| crystal | space group | functional | formation energy [eV per atom] |
|---|---|---|---|
| ordered Ta0.5Nb0.5N | P-6m2 | DFT-PBEsol | -1.37 |